bare Si0.5Ge0.5(100), with buckled dimers (p(2×2)), N atom (bonded to 3 Si, and to Si of the surface) of intact adsorbed trisilylamine, coverage 0.82 per nm² / r2SCAN ΔSCF on r2SCAN+rVV10 geometries (remark: not checked against measurements; one random arrangement of the alloy; at best metastable, as a reacted form is lower) / ΔBE(N 1s) vs. gas-phase SiH3(NSi2H6) (reference N bonded to 3 Si): 0.28 eV / initial-state term of ΔEB(N 1s) relative to N attached to 3 Si in SiH3(NSi2H6) gas: 2.53 eV / final-state term of ΔBE(N 1s) vs. gas-phase SiH3(NSi2H6) (reference N bonded to 3 Si): -2.25 eV
amorphous In-Ga-Zn oxide (In:Ga:Zn = 1:3:6), Ga atom (bonded to 6 O; to 5 O without the defect; 2.68 Å from the defect) at interstitial H (charge -1; as a hydroxyl; nearest metals Zn at 2.5 Å, Ga at 2.5 Å, Zn at 2.5 Å, Ga at 2.7 Å and Zn at 3.0 Å) / LAK on r2SCAN geometries (remark: such values missed their lab check; a learned potential made the glass; metals trap two of the electrons, and in HSE06 such forms are almost never as stable as charge +1; includes a lasting rearrangement of the glass) / nuclear quadrupole coupling constant C_Q of ⁷¹Ga: -16.2 MHz
α-quartz SiO2 (P3221), As on Si's site next to Zr on Si's site, charge 0, spin 1/2, about C1 symmetry, nucleus: Si with 4 O at 1.61 to 1.63 Å, 3.11 Å from the atom with the most spin / DD-PBE0 on HSE06 geometries (remark: this charge is never the stable one) / N↑ − N↓ in the atom's Voronoi cell: 0.008 electrons
non-crystalline InGaZnO4, O atom (neighbours Zn at 2.01 Å (which has 4 O), In at 2.12 Å (5 O), In at 2.15 Å (5 O), Ga at 2.19 Å (4 O); 3.83 Å from the defect) at an O vacancy holding one H (charge -1; as H on metal; the missing O was bonded to 2 In and 1 Zn; nearest metals In at 1.8 Å, In at 1.9 Å, Zn at 2.2 Å, Ga at 2.8 Å and Ga at 3.0 Å) / HSE06 on r2SCAN geometries (remark: such values missed their lab check; a learned potential made the glass; the structure isn't a minimum in HSE06; it may ionize in a larger cell; metals trap two of the electrons, and in HSE06 such forms are almost never as stable as charge +1) / C_Q(¹⁷O): 2.84 MHz / quadrupolar asymmetry parameter ηQ: 0.15
aqueous cleavage of the Zn-O bond of Zn(OH)(H2O)2-OZn(OH)(H2O)2 (a cluster model of an oxide of In, Ga, Zn or Sn, such as IGZO or ITO) by Cl⁻, extra explicit waters: 3, etchant: 1 M, path: new group binds to the metal first / PBE0-D3(BJ)/SMD//B3LYP-D4 (remark: this method missed its lab check; the change with temperature is unreliable; the metal has fewer neighbors than in many solids, so may react far more easily than its film; the metal may hold too few waters; ωB97M-V's barriers on metals are below measured ones; forms with a further bridge, which can be much lower, were left out) / per-bond log10 TST rate (rate in s⁻¹) for 1 M etchant at T = 80 °C: 5.6
fragmentation of Ir(100)-bound SiHOC(CF3)(CHC(CF3)(O)) into SiH and hexafluoroacetylacetonate (hfac) adsorbates, hfac: hexafluoroacetylacetonate / rev-vdW-DF2 / dTS(O-Si), breaking bond: 1.81 Å / abs(ν_imag) at the TS, rigid slab: 100 cm⁻¹ / Q_ads^TS (Bader, net): -0.01 e / zero-point vibrational energy correction to the forward reaction barrier: -0.04 eV
Ge (Fd-3m), interstitial silver atom at a pure-edge Lomer dislocation, Burgers vector 1/2⟨110⟩, line along ⟨110⟩, glide plane (001), core structure: 5/7 ring, one defect per 16.1 Å of line / HSE06 on r2SCAN geometries (remark: the same calculation in r2SCAN missed its lab check in Si; an electronic state is unsure; the crystal between the cell's cores is strongly sheared) / segregation energy to the dislocation with EF at VBM + 0.05 eV, sign chosen so that positive means attraction: 1.11 eV / segregation energy to the dislocation with EF at VBM + 0.14 eV, sign chosen so that positive means attraction: 1.11 eV
the reaction MoCl5* → MoCl4* + Cl* on Mo(321) precovered with 5.4 Si per nm², 1.11 nm² cell / optB88-vdW//rev-vdW-DF2 (remark: the same calculation in rev-vdW-DF2 missed its lab check on clean surfaces' barriers) / transition-state energy referenced to the vapor-phase reactant: -4.13 eV
N diffusion into the Si/Ti-terminated TiSi(210) surface, axes b < c < a, the most weakly bound atom of an adsorbed layer of 10.3 N atoms/nm² (10 per cell), with the others left on the surface, from its most stable site on the surface to that up to 2.15 Å deep / BEEF-vdW on rescaled rev-vdW-DF2 geometries (remark: not checked against measurements; the layer reconstructs the surface, and other reconstructions may be lower; metastable, as a structure with one of the layer's atoms under the surface lies lower; not the effective barrier, as the route passes a lower minimum that would trap the atom) / energy of the saddle point relative to the starting site, without zero-point energy: 1.80 eV
a free-standing (100) film of 8 cation layers cut from rock salt (Fm-3m) GaN, 2×2 cell, with 2 HF taken up on each face per 36 Å² cell / r2SCAN+rVV10 (remark: not checked against measurements; the film left that phase as it relaxed, and what it became depends on the search) / interlayer spacing between cation layers 1 and 2 (numbered from the surface, averaged over both faces): 2.742 Å / interlayer spacing between cation layers 2 and 3 (numbered from the surface, averaged over both faces): 2.710 Å / interlayer spacing between cation layers 3 and 4 (numbered from the surface, averaged over both faces): 2.703 Å / interlayer spacing between cation layers 4 and 5 (numbered from the surface, averaged over both faces): 2.703 Å
bare monoclinic HfO2(-111), one impact of a neutral 25 eV C atom, incident along the normal, on a line that passes 0.80 Å from O 1.2 Å below the top and 1.59 Å from Hf 1.2 Å below the top, slab at 0 K, depths below the host's highest atom, negative above it / r2SCAN molecular dynamics (remark: one trajectory, not a mean) / depth of the incident particle at 17.5 fs: 0.69 Å / depth of the incident particle at 20.3 fs: 1.04 Å / depth of the incident particle at 38.9 fs: 3.05 Å / depth of the incident particle at 73 fs: 2.36 Å / depth of the incident particle at 109 fs: 2.46 Å / depth of the incident particle at 203.5 fs: 1.79 Å
Ru(0001) with a (2×2) O adlayer at quarter-monolayer coverage in hcp hollows, band of the antisymmetric Ru-O stretch of O bonded to three Ru and Si (one mode per cell) at the reacting site after the step SiMe3(NMe2) → SiMe3* + NMe2*, supercell cross-section 1.0 nm² / GGA-PBEsol (remark: such values missed their lab check in r2SCAN+rVV10; the product may have lower forms) / harmonic frequency: 321 cm⁻¹
GaP, Cd-Cd pair (Cd_Ga–Cd_Ga), charge -1, spin 1/2, about C2v symmetry, nucleus: P with 4 Ga at 2.35 to 2.36 Å, 3.74 Å from the atom with the most spin, mean of 4 alike / r2SCAN on HSE06 geometries / N↑ − N↓ in the atom's Voronoi cell: 0.018 electrons
amorphous InGaZnO_x (In/Ga/Zn molar ratio 1/3/2), O atom (bonded to 3 Ga and 1 Zn; to 2 Ga and 1 Zn without the defect; 3.31 Å from the defect) at an O vacancy (charge 0; the missing O was bonded to 1 In and 2 Ga; nearest metals Ga at 1.8 Å, In at 1.8 Å, Ga at 2.8 Å, Ga at 3.3 Å and Zn at 3.3 Å) / r²SCAN (remark: not checked against measurements; a learned potential made the glass; with the core hole its sign may differ) / initial-state oxygen 1s core-electron binding energy minus its mean value in the film without defects: 0.16 eV / initial-state chemical shift of the O 1s XPS binding energy from the same atom's defect-free value: -0.15 eV
the second transition state in the aqueous cleavage of the Si-O bond of Si(CH3)(OH)2-OSiH3 (a cluster model of a low-k organosilicate) by HF2⁻, 6 further explicit waters, etchant at 1 mol/L, associative path; at this point: Si-O breaks and H transfer / ωB97M-V/SMD//B3LYP-D4 / WBI of the Si–O bond to the leaving group: 0.32 / IAO-derived charge of the silicon center: 1.82 e / q_IAO(leaving O): -0.94 e
α-Al2O3 (R-3c), Hg on Al's site, charge +2, spin 1/2, about C1 symmetry / DD-PBE0 on HSE06 geometries / net spin magnetization summed over all Al sites: -0.01 electrons / net spin magnetization summed over all Hg sites: 0.16 electrons / net spin magnetization summed over all O sites: 0.85 electrons